Simulation summary

- alpha-gallium(III) nitride, substitutional phosphorus impurity at the nitrogen site adjacent to a substitutional lithium impurity at the gallium site, charge +1, spin 1/2, about C1 symmetry, nucleus: Ga with 4 N at 1.93 to 1.99 Å, 3.01 Å from the atom with the most spin: HSE06 (remark: this charge is never the stable one) quadrupole coupling eQVzz/h of ⁶⁹Ga 16.9 MHz, field-gradient asymmetry η 0.49, net spin on the atom (in its Voronoi cell) 0.004 electrons, net s spin on the atom (in its PAW sphere) 0.001 electrons, net p spin on the atom (in its PAW sphere) 0.002 electrons, net d spin on the atom (in its PAW sphere) 0.001 electrons